First-principles data

GaN(10$\bar{1}$0) slab with a single H adsorbed on every top-layer N and a single NH$_{2}$ on every top-layer Ga, band of the N-H stretch of hydrogen-bonded NH bonded to Ga and Hf (one mode per cell) at the reacting site after the step N-H* + HfCl4 → N-HfCl3* + HCl, A$_{cell}$ = 1.0 nm² by r2SCAN+rVV10 (remark: the product may have lower forms) => harmonic frequency 3248 cm⁻¹, harmonic frequency with H replaced by D 2376 cm⁻¹
bare Rh(111), band of the C-C stretch of CH bonded to two C and Co (the lower in wavenumber of 2 such; one mode per cell) at the reacting site after the step CoCp(CO)2 → Co(C5H5)(CO)* + CO*, 1.0 nm² cell by rev-vdW-DF2 (remark: such values missed their lab check in r2SCAN+rVV10; the product may have lower forms) => harmonic frequency 1108 cm⁻¹
c-BAs, beryllium atom occupying a boron lattice site neighboring hydrogen at an interstitial site, charge 0, Cs symmetry, local vibrational mode: the highest of 5, mainly a stretch of Be-H by HSE06 at r2SCAN's lattice => vibrational wavenumber in the harmonic approximation using a cell with 64 sites and a single k point 1898 cm⁻¹
bare (110) facet of InP, band of the umbrella of CH3 bonded to Si (3 modes per cell) at the reacting site after the step SiMe3(NMe2) → SiMe3* + NMe2*, A$_{cell}$ = 1.5 nm² by DFT-PBEsol (remark: the product may have lower forms) => harmonic freq. (intensity-weighted avg.) 1178 cm⁻¹
monoclinic ZrO$_{2}$ (P2$_{1}$/c, No. 14), germanium atom occupying a zirconium lattice site neighboring a native oxygen interstitial, charge 0, at a 4-fold site of O, C1 symmetry, local vibrational mode: the only one, mainly a stretch of O-O by RPBE at r2SCAN's lattice (remark: its lab check passed, but had no case like this; the structure may be metastable in r2SCAN) => harmonic vibrational frequency 915 cm⁻¹
hydroxylated (101) face of α-cristobalite SiO$_{2}$ with 4.9 OH nm⁻² present as single silanols, band of the O-H stretch of OH bonded to Zr (the highest in wavenumber of 3 such; one mode per cell) at the reacting site before the step Zr-O-H* + HfCl4 → Zr-O-HfCl3* + HCl (earlier: ZrCl4 binds at O-H and loses Cl as HCl, then H2O replaces the grafted group's Cl with OH, releasing HCl (three times)), A$_{cell}$ = 1.6 nm² by DFT-PBEsol (remark: such values missed their lab check in r2SCAN+rVV10) => harmonic frequency 3819 cm⁻¹
amorphous InGaZnO$_{4}$ with a surface OH density of 6.9 nm⁻², band of the bend of OH bonded to Ga (one mode per cell) at the reacting site before the step O-H* + Si2Cl6 → O-Si(SiCl3)Cl2* + HCl (SiCl3 = trichlorosilyl), A$_{cell}$ = 1.2 nm² by r2SCAN+rVV10 (remark: such values missed their lab check in r2SCAN+rVV10; one small patch, and a learned potential made the glass) => harmonic frequency 985 cm⁻¹, harmonic frequency with H replaced by D 731 cm⁻¹
clean Si(001)-(2×1) surface, band of the bend of SiH bonded to B, two Si and Sn (2 modes per cell) at the reacting site after the step BH3(g) → BH2* + H* (at the two atoms of one dimer (bare Si and bare Sn)), A$_{cell}$ = 2.4 nm² by DFT-PBEsol (remark: the product may have lower forms) => harmonic freq. (intensity-weighted avg.) 583 cm⁻¹